Computed values

Crystal; System; Theory; Remark; Result
Mo(110), with half a layer of O in threefold hollows (2×1); one impact of a neutral 35 eV Ar atom, incident along the normal, aimed at a point 0.1 Å from the highest atom, which is O, on a line that passes 0.10 Å from O 1.1 Å above the top and 1.65 Å from Mo at the top, slab at 0 K, at the moment of the greatest force on the projectile; RPBE on r2SCAN geometries; "not checked against measurements; one trajectory, not a mean"; potential energy referenced to the undisturbed surface and a distant projectile 17.13 eV
t-HfO2 (112) slab in vacuum (P42/nmc, 8 cation layers); (a, b, c) = (3.6, 3.6, 5.2) Å for indexing, 2:1 F-for-O exchange on both faces, 3 O replaced per face per 36 Å² cell; r2SCAN+rVV10; "not checked against measurements; it may have no barrier to the lower form; only metastable"; "d_1,2 (cation layers numbered from the higher-E_vac surface) 1.700 angstrom; d_2,3 (cation layers numbered from the higher-E_vac surface) 1.978 angstrom; d_3,4 (cation layers numbered from the higher-E_vac surface) 1.791 angstrom; d_4,5 (cation layers numbered from the higher-E_vac surface) 1.733 angstrom; d_5,6 (cation layers numbered from the higher-E_vac surface) 1.873 angstrom; d_6,7 (cation layers numbered from the higher-E_vac surface) 1.814 angstrom"
clean InP(110) surface; "surface P atom (bonded to H and 3 In; 0.4 Å below the adsorbate-free surface's top heavy atom) beside the adsorbed product of the step NH3 → NH2* + H* (NH3 dissociates at a bond to H), coverage = 0.68/nm2"; HSE06 ΔSCF on r2SCAN+rVV10 geometries; "its lab check passed, but had no case like this; the product may have lower forms"; "binding energy E_b of the phosphorus 2p3/2 level with respect to the vacuum level of the surface without adsorbates (calibrated to one measured line) 134.03 eV; P 2p3/2 core-level shift with respect to the substrate line 0.69 eV"
(11-20)-oriented α-AlF3; ligand transfer F* + SiHCl(CH3)2 → Cl* + SiHF(CH3)2, which hands Cl to a top Al atom (originally bonded to 5 F), surface unit cell of 1.39 nm²; r2SCAN+rVV10; "this method missed its lab check on barriers; a lower path may exist; a more strongly bound state lies off this path; the ligand ends on another atom"; overall barrier including desorption (largest rise from any state to a later one) 0.93 eV
gas-phase reaction Ag(C5Me5) → Ag + C5Me5; -; a collision-limit estimate on CCSD(T)//PBE0-D3(BJ); not checked against measurements; "log₁₀ of the upper-bound high-pressure-limit rate coefficient in s⁻¹ at 200 °C 2.0; log₁₀ of the upper-bound high-pressure-limit rate coefficient in s⁻¹ at 300 °C 4.5; log₁₀ of the upper-bound high-pressure-limit rate coefficient in s⁻¹ at 400 °C 6.2"
Pt in place of one Ti atom 4.2 Å below the TiN(100) surface; -; r2SCAN+rVV10 on rescaled rev-vdW-DF2 geometries; the same calculation in rev-vdW-DF2 missed its lab check on pure metals; substitution energy E_sub (Pt on the Ti site, elemental solid reference states) 7.67 eV
an In dangling bond (backed by two P and one O) near the interface of Al2O3 on In-terminated InP(001); 0.4 Å into the InP from interface 2, the lower cation-terminated (001) face of InP against Al2O3, total charge 0, reaction: In-H + H′2 → In-H′ + HH′; HISS + transition-state theory with a kT/h prefactor; "one path at one site in one model; the products have a lower arrangement; not checked against measurements"; "log10 k_r (s⁻¹, ZPE-corrected, T = 125 °C) 6.2; log10 k_r (s⁻¹, ZPE-corrected, T = 400 °C) 9.2"
alpha-quartz O2Si; Hf-Cu pair (Hf_Si–Cu_i), charge +2, spin 1/2, about C1 symmetry, nucleus: Si with 4 O at 1.57 to 1.68 Å, 2.77 Å from the atom with the most spin; DD-PBE0 on HSE06 geometries; the isotropic part lacks core polarization; "²⁹Si Fermi contact term 2.62 MHz; axial spin-dipolar term b of the ²⁹Si A-tensor (A∥ = a_iso + 2b) -0.57 MHz"
adlayer of acac on Al/Cu-terminated η2-CuAl(001) (axes b < c < a); 1.23 nm² cell, acac: acetylacetonate; rev-vdW-DF2; "the surface itself rearranges; at best metastable in rev-vdW-DF2; the program warned about an electronic state; may be far too high, as forms that rebuild the surface were set aside"; "surface work function at 4.9 adsorbates/nm² 3.19 eV; mean net charge per adsorbate from Bader analysis, coverage 4.9 per nm² -1.17 e"
the reaction Rh(cod)(Cp)* → Rh(cod)* + (Cp)* on Rh(211) precovered with 1.1 (Cp) per nm²; 1.78 nm² cell, cod: 1,5-cyclooctadiene; RPBE//rev-vdW-DF2; "an adsorbate's ring lies on the surface, and has nearly left its metal; the reactant is unbound in this method, so this means little"; forward activation barrier from the adsorbed reactant 0.15 eV
a-GaZnO (Ga:Zn = 2:1); "O atom (bonded to 2 Ga and 1 Zn; 3.26 Å from the defect) at interstitial H (charge -1; as H on metal; nearest metals Ga at 1.7 Å, Ga at 1.8 Å, Zn at 2.7 Å, Zn at 3.0 Å and Ga at 3.1 Å)"; DFT (r2SCAN); "such values missed their lab check; a learned potential made the glass; usually not the lowest form at this charge"; "¹⁷O C_Q 5.98 MHz; electric field gradient asymmetry parameter 0.40"
Al on the Zr sublattice paired with a missing O atom at the 180° ferroelectric domain wall on (010) in polar orthorhombic (Pca2₁) ZrO2; tetragonal order retained and polar layers in registry across the DW, defect charge +1, sites (0, 0, 0) and (0.25, -0.25, -0.25) of the nonpolar reference cell, O site coordination 3, 1 pair/54 Å² of DW, DW propagation by intra-tetrahedral O displacement; r2SCAN on r2SCAN+rVV10 geometries; "not checked against measurements; the wall slides freely from some places; uncorrected for its images' field, which can attract the wall"; "overall energy barrier for the domain wall to pass the defect, easier direction 0.372 eV; overall energy barrier for the domain wall to pass the defect, harder direction 0.524 eV"